First-principles data

beta-Ga2O3 (space group C2/m), Be on Ga's site next to a vacancy of Ga, in the lowest form on its migration path by DFT-r2SCAN (remark: the pair may not be bound; a rival form or path lies close; an unsure charge correction; not checked against measurements) => relaxation volume (charge -4, Fermi level at the valence band top) -1.6 Å³, relaxation volume (charge -4, Fermi level at the conduction band bottom) -30.4 Å³
monoclinic HfO2, Va_O–N_O center, ground-state structure at each charge state q by DFT-r2SCAN (remark: not checked against measurements) => relaxation volume (charge +1, Fermi level at the valence band top) 0.8 Å³, relaxation volume (charge +1, Fermi level at the conduction band bottom) 1.7 Å³, slope of the formation energy with tensile biaxial strain in the (001) plane (charge +1, Fermi level at the valence band top) 16 meV/%, slope of the formation energy with tensile strain under uniaxial stress along [100] (charge +1, Fermi level at the valence band top) 12 meV/%